Simulation summary

## CuCoIn2Se5 in Cmcm, No. 63
r²SCAN+rVV10 results
mass per unit volume: 6.40 g/cm3
energy relative to competing phases: 166 meV atom⁻¹
cohesive energy Ec: 3.47 eV atom⁻¹
density of states at the Fermi energy: 0.17 per eV per atom

## AgNiO3 in R-3, No. 148, double counting: following, bands: r2scan, kelvin: 600
r²SCAN+DMFT at 600 K results
proportion of states on the magnetic ions at the poorer edge of the DMFT band gap, defined as 0 if the gap is absent or set by a broad band: 0.00 %

## Y3PdH5 in Pmmm
r2SCAN meta-GGA results
formation energy: -0.8 eV atom⁻¹

## Fe7Ge in C2/m, (100) surface
r²SCAN+rVV10 results
WF: 4.0 eV

## Sn2(PO4)F in P-1, No. 2
r²SCAN+rVV10 results
magnetization M: 0.0 Bohr magnetons per atom

## Ga2SiO5 in P2_1/c, No. 14
r2SCAN meta-GGA results
calculated band-gap energy: 3.3 eV

## La3AcAl4O12 in I4/mmm
HSE06 hybrid DFT results
mass per unit volume: 7.17 g/cm3
energy relative to competing phases: 7 meV atom⁻¹

## Co2GaF7 in P2_12_12, No. 18
r²SCAN+U results
mass per unit volume: 4.68 g/cm3
energy relative to competing phases: 16 meV atom⁻¹

## Cu2Zn3S4 in P4_12_12, No. 92
r²SCAN+rVV10 results
formation energy: -0.7 eV atom⁻¹

## TaNb2Se5 in C2/m, No. 12
r²SCAN+rVV10 results
calculated band-gap energy: 0.0 eV

## Ba4Mn3O10 in Cmce
r2SCAN meta-GGA results
magnetization M: 0.0 Bohr magnetons per atom

## MgWN2 in R3m, No. 160
r2SCAN meta-GGA results
shear modulus: 210 GPa
Young's modulus of elasticity: 503 GPa